- Cs3GdV2O8 (P-3m1, No. 164): DFT (r2SCAN) electron density-of-states effective mass 1.3 m₀, 300 K effective density of conduction-band states NC 3.9e+19 per cm³, energy offset of the next same-spin conduction band 0.00 eV, separation between the spin-up and spin-down conduction band minima 0.11 eV, mh 5.2 m₀, effective hole mass for density of states calculations 5.5 m₀
- CrZrF6 (I4/mmm, No. 139): r²SCAN+U shifted to the HSE06 gap real part of the refractive index at 589 nm with the electric field perpendicular to c 1.44, n (E ∥ c, λ = 589 nm) 1.46
- Ba3PbCl8 (I4/mmm): hybrid DFT (HSE06) theoretical band gap Eg 5.49 eV
- Sr2RhPd3Bi4 (P-4m2, No. 115): r²SCAN+rVV10 number of electrons in occupied 6p states per Bi atom 3.6, EF-referenced center of mass of the occupied Bi 6p partial DOS -3.21 eV
- YZr4N4 (I4/m, No. 87): DFT (r2SCAN) real part of the dielectric function at 633 nm -8.5, imaginary part of the dielectric constant at a wavelength of 633 nm 19
- TiIr2 (Cmmm, No. 65): DFT (r2SCAN) cell volume per atom 14.5 Å³ per atom
- Na2PbMgF6 (R3, No. 146): r²SCAN shifted to the HSE06 gap direct absorption onset at α = 1 μm⁻¹ 6.18 eV, theoretical offset of the absorption onset above the band gap 0.03 eV, direct absorption onset at α = 10 μm⁻¹ 6.63 eV, α_direct at λ = 589 nm 0.00 per μm, ideal solar cell efficiency η (thickness L = 0.5 μm, direct absorption) 0.0 %
- RbMnSn2Br8 (P-1, No. 2): r²SCAN+U+rVV10 number of electrons in occupied 5p states per Sn atom 1.6, number of electrons in occupied 4p states per Br atom 5.4, EF-referenced center of mass of the occupied Br 4p partial DOS -2.30 eV
- Hf3NbFe8 (R3m, No. 160): DFT (r2SCAN) Nb-site Vzz -0.58 ×10²¹ V/m², asymmetry parameter η of the Nb EFG tensor 0.00, magnitude of CQ(Nb) 4.51 MHz, Nb NQR frequency ν_NQR (highest line) 0.752 MHz
- Y2FeCo3Si4 (P-4m2, No. 115): DFT (r2SCAN) ε″ (interband, 0.5 eV) 41, ε″ (interband, 0.75 eV) 37, ε″ (interband, 1 eV) 25, ε″ (interband, 1.25 eV) 18, ε″ (interband, 1.5 eV) 18, ε″ (interband, 2 eV) 13
- RbNpNbO6 (Imma, No. 74): DFT (r2SCAN) electron density-of-states effective mass 1.8 m₀, 300 K effective density of conduction-band states NC 6.2e+19 per cm³, energy offset of the next same-spin conduction band 0.02 eV, effective hole mass for density of states calculations 39 m₀, valence band effective density of states Nv at 300 K 6e+21 per cm³, ΔE to next VB (same spin) 0.00 eV
- C14H8N2 (P21/c, No. 14): r²SCAN+rVV10 shifted to the HSE06 gap direct absorption onset at α = 1 μm⁻¹ 3.44 eV, theoretical offset of the absorption onset above the band gap 0.08 eV, direct absorption onset at α = 10 μm⁻¹ 3.50 eV, α_direct at λ = 589 nm 0.00 per μm, ideal solar cell efficiency η (thickness L = 0.5 μm, direct absorption) 1.5 %